First-principles data

Rh5InAl4 [P4/mmm] / DFT (r2SCAN) / ⟨V$_{Bader}$⟩(Rh) 20.7 Å3 / ⟨V$_{Bader}$⟩(In) 15.3 Å3 / ⟨V$_{Bader}$⟩(Al) 5.0 Å3